Computed values

With GGA-PBEsol, we obtain for tetragonal Br$_2$Cl$_4$Rb$_2$Zr (space group I4/m) (remark: without LO-TO splitting) a maximum zone-center phonon frequency (no LO-TO splitting) of 305 cm^-1.
Calculations on trigonal diiron silicide (space group P$\bar{3}$m1) (+0.5% (0001) biaxial strain) with SevenNet-l3i5 (machine-learned potential) (remark: without LO-TO splitting) yield a maximum zone-center phonon frequency (no LO-TO splitting) of 342 cm^-1.
With GGA-PBEsol, we obtain for rhombohedral Al$_2$AsIn$_3$Sb$_4$ (space group R3m) (+2% (10$\bar{1}$0) biaxial strain) (remark: without LO-TO splitting) a maximum zone-center phonon frequency (no LO-TO splitting) of 333 cm^-1.
With PET-OMAD-S (machine-learned potential), we obtain for rhombohedral Ga$_4$InP$_4$Sb (space group R3m) (remark: without LO-TO splitting) a maximum zone-center phonon frequency (no LO-TO splitting) of 362 cm^-1.
With optB88-vdW, we obtain for Li2ZrCl6 (space group R-3) (remark: without LO-TO splitting) a maximum zone-center phonon frequency (no LO-TO splitting) of 342 cm^-1.
With r²SCAN, we obtain for RhNi2Zn3 (space group P4/mmm) (remark: without LO-TO splitting) a maximum zone-center phonon frequency (no LO-TO splitting) of 242 cm^-1.
Calculations on Li2PdO3 (space group C2/m) with r²SCAN (remark: without LO-TO splitting) yield a maximum zone-center phonon frequency (no LO-TO splitting) of 588 cm^-1.
Calculations on cubic intermetallic MgHfCuZn (space group F$\bar{4}$3m) with optPBE-vdW (remark: without LO-TO splitting) yield a maximum zone-center phonon frequency (no LO-TO splitting) of 255 cm^-1.